{"formula": "S adatom on free-standing monolayer GaS", "xc": "DFT-HSE06", "remark": "the same atoms are lower as another defect; a charge is only barely stable; such values missed their lab check", "(0/-) acceptor level above the valence band [eV]": 3.17, "(0/-) acceptor level below the conduction band [eV]": 0.07, "vacuum-aligned ε(0/-1) [eV]": -3.61}
{"formula": "acetic acid adsorbed on bare θ-TaN(0001), ending in Ta", "case": "adsorbed as the whole molecule, 1.12 per square nanometre", "xc": "r2SCAN+rVV10", "remark": "the surface is metastable, as it has a lower form; at best metastable, as a reacted form is lower in r2SCAN+rVV10", "adsorption-induced deformation energy of the surface [eV]": 0.16, "E_def(adsorbate) [eV]": 4.53, "interaction energy of the strained adsorbate and surface in the distortion/interaction analysis [eV]": -7.54, "nonlocal vdW term of the adsorption energy [eV]": -0.42}
{"formula": "3C-silicon carbide", "sg": "No. 216", "case": "Pd_C center, N_defect = 1e20 cm^-3, charge state +2, free-carrier scattering omitted", "xc": "r2SCAN + T-matrix and Boltzmann transport", "remark": "this method missed its lab check on dopants that give free carriers; the defect's scattering is probably a little low; may not be converged in the phonon mesh", "lattice thermal conductivity κ_L at 200 K [W/(m·K)]": 249, "lattice thermal conductivity κ_L at 400 K [W/(m·K)]": 167, "lattice thermal conductivity κ_L at 600 K [W/(m·K)]": 125}
{"formula": "InGaZnO4 (amorphous)", "case": "O atom (bonded to 2 In, 1 Ga and 1 Zn; 3.86 Å from the defect) at interstitial H (charge -1; as H on metal; nearest metals Zn at 1.6 Å, Zn at 1.7 Å, Ga at 2.5 Å, Ga at 2.8 Å and In at 3.5 Å)", "xc": "DFT-r2SCAN", "remark": "not checked against measurements; a learned potential made the glass; usually not the lowest form at this charge; includes a lasting rearrangement of the glass; without the cell's charged background, about 0.2 eV higher per unit of positive charge; with the core hole its sign may differ", "O 1s BE shift (initial state only) vs. mean O BE of the defect-free film [eV]": 0.30, "defect-induced initial-state shift in the O 1s binding energy of the same atom [eV]": -0.07}
{"formula": "gas-phase reaction Hf(iPr)(OMe)3 → HfH(OMe)3 + propene", "xc": "CCSD(T)//PBE0-D3(BJ)", "remark": "not checked against measurements", "ΔH^‡(298 K), single step [kJ mol⁻¹]": 149.0}
{"formula": "amorphous HfO2 with 6.7 OH per 100 Å² of surface", "case": "reaction O-[C3H9Si]* + Ru(EtCp)2 → O-Ru(EtCp)* + [C3H9Si]EtCp (Ru(EtCp)2 = bis(ethylcyclopentadienyl)ruthenium) at a full inhibitor layer of (dimethylamino)trimethylsilane (bound by SiMe3(NMe2) + H* → SiC3H9* + C2H7N; 2.5 per nm²), in-plane cell area 1.19 nm²", "xc": "r2SCAN+rVV10", "remark": "not checked against measurements; from a constrained structure, not a true saddle; one patch of a glass that a learned potential made", "transition-state energy relative to the separated reactants [eV]": 4.14, "ΔE‡ (from the adsorbed state) [eV]": 5.03}
{"formula": "Ni at the Σ5 (210)[001] symmetric tilt grain boundary in bcc Mo", "case": "substituting for Mo 0.3 Å from the boundary plane, one solute atom per 0.89 nm²", "xc": "DFT-r2SCAN", "remark": "this method missed its lab check", "segregation energy relative to a substitutional site in bulk Mo (negative = favorable segregation) [eV]": -1.54}
{"formula": "2H-aluminum nitride", "case": "Cd_Al center, spin magnetic moments of 1 and 0 μB in charge states 0 and -1, respectively", "xc": "DD-r2SCAN + one-dimensional multiphonon theory with HSE06 coupling", "remark": "from an extrapolated curve; near or past the s-wave limit, so it only shows fast capture; such values missed their lab check badly, and real capture can be far faster", "direct nonradiative multiphonon hole capture cross section at T = 300 K, initial charge state -1 [cm²]": 2.2e-15}
{"formula": "amorphous TiO2 with 4.1 OH per 100 Å² of surface", "case": "HfCl4 adsorbed on a full inhibitor layer of acetylacetone (enol) (bound by Hacac + OH* → C5H7O2* + H2O; 2.0 per nm²), lateral cell area 1.46 nm², under 10 Pa of gas", "xc": "transition-state theory on r2SCAN+rVV10", "remark": "not checked against measurements; one patch of a glass that a learned potential made; with estimated vibrations", "base-10 logarithm of the equilibrium fractional coverage of the intact adsorbate at 250 °C, without reactions": 0.0}
{"formula": "corundum (alumina)", "case": "C_i center, spin magnetic moments of 1 and 0 μB in charge states -1 and -2, respectively", "xc": "HISS", "offset ΔQ of the potential energy curve minima for charge states -1 and -2 [amu^½ Å]": 3.19, "peak atomic displacement for the -1/-2 charge-state pair [Å]": 0.41}
{"formula": "[Rh(OH)4(H2O)2]⁻(aq)", "case": "oct., spin mult. 1", "xc": "B3LYP-D4/C-PCM with no outer waters", "O–H bond length of the H with the most positive partial charge [Å]": 0.973, "zero-point energy [kJ mol⁻¹]": 265.1, "rhodium coordination number (CN)": 6}
{"formula": "an O vacancy in amorphous In-Ga oxide (In:Ga = 1:2)", "case": "mean over samples, Fermi level at the conduction band minimum, against ½O2", "xc": "DFT-HSE06", "remark": "a learned potential made the glass; not checked against measurements", "formation plus migration energy for long-range diffusion, from the lowest-energy site, charge state +2 [eV]": 3.87}
{"formula": "adsorbed CH3C(CH3)O on Si–Ti-terminated C54-TiSi2(131) (lattice constants ordered a < b < c)", "xc": "rev-vdW-DF2", "remark": "this method missed its lab check on binding energies", "G_ads (harmonic), 10 Pa, 200 °C [eV]": -0.59, "G_ads (harmonic), 10 Pa, 300 °C [eV]": -0.30, "G_ads (harmonic), 10 Pa, 400 °C [eV]": -0.02}
{"formula": "monoclinic HfO2(010) between Mo(110) electrodes", "case": "model's 4 Hf atoms bonded to five O in the monoclinic HfO2(010) in a stack", "xc": "PBEsol on r2SCAN geometries", "remark": "atoms' shifts narrowly missed their lab check; one small model of the interface; the shift's zero is unsure by a few tenths of an eV; the frozen core made Hf's shifts 21% too large in test molecules", "mean Hf 4f binding energy shift in the initial-state approximation with respect to the average line position in monoclinic HfO2(010) at 3 to 5.5 Å from the metal [eV]": -0.13, "minimum initial-state (IS) core-level shift ΔE_IS of Hf 4f, with the mean binding energy 3 to 5.5 Å away from the metal in monoclinic HfO2(010) taken as zero [eV]": -0.21, "Hf 4f initial-state CLS, maximum (ref. mean line in m-HfO2(010), 3–5.5 Å from metal) [eV]": -0.09}
{"formula": "tetragonal lanthanum disilicide", "sg": "No. 141", "case": "La–vacancy pair on the Si sublattice", "xc": "r2SCAN + transition-state theory with r2SCAN vibrations", "remark": "this method missed its lab check on diffusion in compounds; uses lower magnetic states in which it wasn't relaxed", "log10 D_d ∥ c (defect diffusivity in cm²/s, T = 300 °C)": -23.1}
{"formula": "amorphous indium gallium oxide (In:Ga = 2:1 in atomic ratio) with interstitial hydrogen", "case": "H attached to In (1.88 Å) and a second In (1.92 Å), 2.64 Å from the closest O, charge state q = -1", "xc": "DFT-r2SCAN", "remark": "a learned potential made the glass; this method's wavenumbers just missed their lab check", "highest harmonic wavenumber of H [cm⁻¹]": 1562, "H Bader charge [e]": -0.45}
{"formula": "gas-phase dissociation GaCl2(NEt2)⁻ → GaCl(NEt2) + Cl⁻", "xc": "ωB97M-V//ωB97X-D3(BJ)", "remark": "not checked against measurements", "ΔE_diss(0 K) [eV]": 1.95}
{"formula": "monoclinic zirconia", "case": "O_i–H_i pair, charge 0, spin 1/2, about C1 symmetry, nucleus: Zr with 8 O at 2.10 to 2.40 Å, 2.21 Å from the atom with the most spin", "xc": "r2SCAN on HSE06 geometries", "remark": "this charge is never the stable one; the isotropic part lacks core polarization; in a test radical the isotropic part was over 25% off the all-electron value", "b(⁹¹Zr) (axial hf coupling, A∥ = a + 2b) [MHz]": 0.52}
{"formula": "gas-phase reaction AlMeCl2(CO) → AlMeCl2 + CO", "xc": "a collision-limit estimate on ωB97M(2)//PBE0-D3(BJ)", "remark": "not checked against measurements", "upper bound on log10(k∞/s⁻¹) at 200 °C": 13.0}
{"formula": "first transition state in the aqueous cleavage of the Si-O bond of Si(OSiH3)3-OSiH3 (a cluster model of SiO2) by acid hydrolysis with H3O⁺", "case": "3 further explicit waters, etchant at 1 mol/L, associative path; at this point: Si-O forms", "xc": "ωB97M-V/SMD//B3LYP-D4", "remark": "the vibrations don't confirm a saddle", "WBI of the Si–O bond to the leaving group": 0.56, "IAO net charge q(Si) of the central atom [e]": 1.88, "charge of the departing O atom in the intrinsic atomic orbital basis [e]": -0.97, "Si-O WBO (bond being formed)": 0.28}
{"formula": "gaseous Pt(C2H4)(CO)2", "case": "name: dicarbonyl(ethylene)platinum", "xc": "ωB97M-V//ωB97X-D3(BJ)", "energy change of the cation on relaxation from the neutral geometry [eV]": -0.91, "change in anion energy upon geometry optimization from the neutral structure [eV]": -0.09}
{"formula": "surface reaction TiH(CH3)Cl2* → Ti(CH3)Cl2* + H* on the Al-terminated γ-TiAl(110) surface", "xc": "harmonic transition-state theory on rev-vdW-DF2", "remark": "this method missed its lab check on barriers", "log10 of the forward rate coefficient in s⁻¹ at 200 °C": 8.9, "log10 of the forward rate coefficient in s⁻¹ at 300 °C": 9.8, "log10 of the forward rate coefficient in s⁻¹ at 400 °C": 10.4, "lg(k_rev/s⁻¹) at 300 °C, site-normalised, unit coverages": 9.2}
{"formula": "a-InGaZnO (In:Ga:Zn = 1:3:6)", "case": "O atom (bonded to 2 Ga and 1 Zn; to 3 Ga and 1 Zn without the defect; 2.46 Å from the defect) at an O vacancy holding one H (charge -1; as H on metal; the missing O was bonded to 2 Ga and 1 Zn; nearest metals Ga at 1.8 Å, Zn at 2.0 Å, Ga at 2.4 Å, Zn at 2.5 Å and Zn at 3.1 Å)", "xc": "LAK on r2SCAN geometries", "remark": "such values missed their lab check; a learned potential made the glass; it may ionize in a larger cell; metals trap two of the electrons, and in HSE06 such forms are almost never as stable as charge +1; the sign means little, as η is near 1", "¹⁷O quadrupole coupling constant (C_Q) [MHz]": -2.72}
{"formula": "B2 ScAg", "xc": "DFT-r2SCAN", "remark": "not checked against measurements", "Sharvin conductance per unit area through the (001) plane [×10¹⁵ S/m²]": 0.681, "Sharvin conductance per unit area through the (110) plane [×10¹⁵ S/m²]": 0.767, "Sharvin conductance per unit area through the (111) plane [×10¹⁵ S/m²]": 0.810, "orientation-averaged ballistic conductance per unit area [×10¹⁵ S/m²]": 0.761}
{"formula": "zinc blende Al0.75Sc0.25N with Lu on 8.33% of the cation sites", "case": "stress-free, one quasi-random Al32Sc12Lu4N48 cell", "xc": "DFT (LDA)", "remark": "the same calculation in HSE06 missed its lab check", "calculated bandgap energy (counting any defect levels) [eV]": 2.70}
{"formula": "tetragonal (P42/nmc) HfO2 with Mo on 6.25% of the cation sites and compensating vacancies on 3.12% of the cation sites", "case": "stress-free, one quasi-random Hf29Mo2O64 cell", "xc": "r2SCAN+rVV10", "remark": "the tetragonal cell is distorted, and is tetragonal only on average", "mean net Bader charge of Mo [e]": 2.84, "mean net Bader charge of Hf [e]": 2.74, "mean net Bader charge of O [e]": -1.33}
{"formula": "Br-for-Se substitution in a freestanding 1T-phase HfSe2 monolayer", "xc": "r2SCAN+rVV10", "q at E_F = E_VBM + E_g/2 [e]": 1}
{"formula": "gas-phase reaction Sc(nPr)3 → Sc(nPr)2 + nPr", "xc": "CCSD(T)//PBE0-D3(BJ)", "remark": "not checked against measurements", "BDE_298 [kJ mol⁻¹]": 306.8}
{"formula": "gas-phase oxidative addition NbCp(CO)3 + SiH4 → NbH(SiH3)Cp(CO)3", "xc": "transition-state theory with Eckart tunneling on r2SCAN-D4//ωB97X-D3(BJ)", "remark": "the same calculation in ωB97M-V missed its lab check on rates; in ωB97M-V at 300 °C it's limited by collisions, so only an upper bound; overstated, as the saddle lies below the reactants; may be far slower at low pressure", "log₁₀[k_∞(100 °C)/(cm³ molec⁻¹ s⁻¹)]": -9.4, "log₁₀[k_∞(200 °C)/(cm³ molec⁻¹ s⁻¹)]": -9.3, "log₁₀[k_∞(300 °C)/(cm³ molec⁻¹ s⁻¹)]": -9.3, "log₁₀[k_∞(400 °C)/(cm³ molec⁻¹ s⁻¹)]": -9.3}
{"formula": "tetragonal barium titanate", "case": "Na_Ti center, best-case growth conditions for incorporation, μ_Na = -1.91 eV and μ_Ti = -8.88 eV with the elemental standard states as zero", "xc": "r2SCAN with HSE06 band edges", "remark": "the perfect host is probably unstable at 0 K; not checked against measurements", "formation energy at the VBM for charge state -3 [eV]": 5.05, "ΔH_f (E_F = E_VBM + E_g/2) [eV]": 0.09}
{"formula": "cubic iridium", "sg": "No. 225", "case": "Ti on one Ir site paired with O displaced from the center of a second, vacant Ir site, supercell of 108 sites, pair distance 4.29 Å, ideal sites 4.72 Å apart, 1 shared host neighbour, O with 3 neighbouring Ir", "xc": "DFT-r2SCAN", "minimum O-Ir distance [Å]": 2.00, "O off-site displacement [Å]": 1.12}
{"formula": "α-GeSe", "sg": "Pnma", "case": "Ta on Ge's site", "xc": "DFT-HSE06", "remark": "a charge may not be stable", "E_ZPL (electron capture, initial charge +1) [eV]": 0.77}